DFT results

zinc-blende GaP in F-43m, Ta_Ga center, total spin moment of 2 μB in the 0 charge state and 1 μB in the -1 charge state
functional: HISS
remark: the spin is unsure; one charge would lose its carrier to a band; such values missed their lab check
full width at half maximum of the emission band at 0 K for hole capture at charge -1: 0.12 eV

amorphous Ga-Zn-O with Ga:Zn = 1:1, 13 O atoms (those within 4 Å of the defect) at interstitial H (charge -1; as H on metal; nearest metals Zn at 1.7 Å, Zn at 1.7 Å, Zn at 3.2 Å, Ga at 3.3 Å and Ga at 3.3 Å)
functional: r2SCAN
remark: not checked against measurements; a learned potential made the glass; usually not the lowest form at this charge; without the cell's charged background, about 0.2 eV higher per unit of positive charge
mean initial-state chemical shift in O 1s binding energy with respect to the same sites in the defect-free host: -0.14 eV

Ta2N in P-3m1, freestanding 0.46-nm-diameter nanowire oriented along the [0001] direction, wire stoichiometry Ta4N2, 6 atoms in the 1D unit cell
functional: r2SCAN
remark: this method missed its lab check on elements' work functions; magnetic here, unlike the bulk, perhaps spuriously
work function Φ: 3.23 eV

S/NbSi2(10-12) (Si-terminated surface), 1.0 × 10¹⁴ S atoms/cm², lowest-energy position
functional: RPBE on rescaled rev-vdW-DF2 geometries
remark: the same calculation in rev-vdW-DF2 missed its lab check on pure metals
E_ads(S) vs. H2S(g) − H2(g) (exothermic if < 0): -1.66 eV

N_Si + H near the Si4O5N2/Si(001) interface, 2.1 Å from interface 1 on the Si side
functional: HSE06
remark: one site in one model; a metastable level; the passivant doesn't stay bonded at the defect; includes a wider rearrangement of the stack; its depth differs with its charge; this method missed its lab check
(+2/+1) charge transition level above the Si VBM: 0.40 eV

Zn(C2H5)2* on C2H5-precovered Ru(0001), 4.9 C2H5 nm⁻², 1.02 nm² surface supercell
functional: rev-vdW-DF2
remark: an adsorbed state may be short-lived; the layer has a lower arrangement that the search missed; the search may have missed a lower arrangement of the layer
net atoms-in-molecules (AIM) charge of the adsorbate: -0.10 e
adsorbate-induced work function change: 0.25 eV
highest-frequency harmonic mode of the adsorbate: 3009 cm-1

sphalerite-type CdTe, Ta_Cd center, total spin moment of 1 μB in the +2 charge state and 2 μB in the +1 charge state
functional: r2SCAN
remark: this method missed its lab check
(+/2+) thermodynamic transition level above the valence band edge: 0.30 eV
(+/2+) thermodynamic transition level below the conduction band edge: 0.88 eV

monoclinic ZrO2 in P21/c, Cl on O's site next to interstitial F, charge -1, spin 1/2, on the O site with 3 Zr at a mean 2.09 Å, about C1 symmetry, nucleus: Zr with 6 O at 2.12 to 2.30 Å and 1 Cl at 2.48 Å, with the most spin
functional: PBEsol on HSE06 geometries
remark: hardly checked against measurements for such a metal; the orbital term is left out, and may be large; the isotropic part lacks core polarization
anisotropic component (A∥ − A_iso)/2 of the ⁹¹Zr hyperfine tensor: 9.14 MHz

wurtzite Al0.67Sc0.33N(0001) thin-film capacitor with its top and bottom Mo(110) electrodes shorted together, 8 cation planes thick, ordered alloy with zigzag chains of the rarer cation, bcc Mo strained to fit the film, single domain, with In in place of all the outermost cations at its top interface, polarized toward the top interface
functional: PBEsol on r²SCAN+rVV10 geometries
remark: not checked against measurements; an interface reacted
ΔΦ_Bn (top interface, vs. stoichiometric interface): -0.31 eV

H2O2/HCl(aq) oxidation of the Si-H bond of SiH-H at the edge of an H-passivated 10-Si-atom cage cut from bulk silicon, mimicking (100) silicon, one-step oxidation mechanism, with 3 additional explicit waters, etchant as a preformed complex at 1 M
functional: ωB97M-V/SMD//B3LYP-D4
remark: this method missed its lab check; the change with temperature is unreliable; probably too high, as this functional overestimates saddles with a long O-O bond
activation free energy at 80 °C (largest rise from the reactants or any earlier minimum): 150.1 kJ mol⁻¹
log10(k_Eyring/s⁻¹) per bond at 80 °C with 1 mol/L pre-associated etchant: -9.3

the reaction (CH3)2NNH2* → N(CH3)2* + NH2* on Rh(111) precovered with 9.9 F per nm², 1.01 nm² cell
functional: harmonic transition-state theory on rev-vdW-DF2
remark: this method missed its lab check on clean surfaces' barriers; the barrier may be too high, as the path starts above the reactants' lowest state; any barrier to entering the layer is left out; may be too fast, as any rise to the separated fragments isn't counted
log10 of the reactive sticking coefficient at 300 °C, neglecting site blocking by the layer: 0.0

α-cristobalite SiO2(101) with 4.9 single silanols per nm², reaction O-Ni(EtCp)* + H2O → O-Ni(OH)* + EtCpH (co-reactant's ligand exchange; following O-H* + Ni(EtCp)2 → O-Ni(EtCp)* + EtCpH; the grafted Ni is bonded to one O and one OH of the surface), 1.63 nm² cell
functional: transition-state theory on RPBE//r²SCAN+rVV10
remark: r2SCAN+rVV10 missed its lab check on barriers; a lower path may exist
lg(r/s⁻¹) per free surface site, gas → TS, 1 Torr, 100 °C: -8.1
lg(r/s⁻¹) per free surface site, gas → TS, 1 Torr, 200 °C: -6.0
lg(r/s⁻¹) per free surface site, gas → TS, 1 Torr, 300 °C: -4.6
lg(r/s⁻¹) per free surface site, gas → TS, 1 Torr, 400 °C: -3.6
log10[k(100 °C)/s⁻¹], starting from the adsorbed state: -1.9
log10[k(200 °C)/s⁻¹], starting from the adsorbed state: 1.2